Crystal & Space group & Method & BSE absorption cross-section at the first C K-edge peak [Mb] \\
\hline
K₂CN₂ (potassium cyanamide) & C2/m, monoclinic & the Bethe-Salpeter equation for an X-ray absorption spectrum (on r2SCAN's bands) & 12.7 \\